Simulation summary

Task: estimate the r2SCAN ΔSCF on r2SCAN+rVV10 geometries result for a surface In atom (bonded to 5 O, and to N of the adsorbate; 1.7 Å below the adsorbate-free surface's top heavy atom; one of 3 alike) beside the adsorbed product of the step OH* + N2H4 → NHNH2* + H2O on hydroxylated bixbyite In2O3(111), with 3.4 bridging OH per nm² (coverage 0.56 per nm²) (remark: its calibration, in a metal, may not carry over; the product may have lower forms).
Answer: binding energy Eb of the indium 3d5/2 level with respect to the vacuum level of the surface without adsorbates (calibrated to one measured line) 448.56 eV